DFT results

Calculations on a sheet of Hf2SSe3 (space group C2/m) (2 layers) with DFT-r2SCAN yield an ionization potential (IP) of 5.90 eV.